Simulation summary

When Fe1 Ru5 Sn6 (#12) is calculated with BEEF-vdW, the electronic density of states near the Fermi level (within about 0.4 eV) is 0.838 states/eV per atom, the spin polarisation near the Fermi level is -23.48 % and the maximum spin magnetic moment on a single atom is 2.680 μB.